{"formula": "hydroxylated monoclinic ZrO2(-111), with 4.5 bridging OH per nm²", "case": "surface O atom (bonded to 2 Zr, and to O of the adsorbate; 0.3 Å below the adsorbate-free surface's top heavy atom) beside adsorbed atomic O, coverage 0.75 per nm²", "xc": "r2SCAN+rVV10", "remark": "a bond of the surface opens", "shortest bond length O-Zr [Å]": 2.20, "longest bond length O-Zr [Å]": 2.43, "bond length O-O (to the adsorbate) [Å]": 1.48}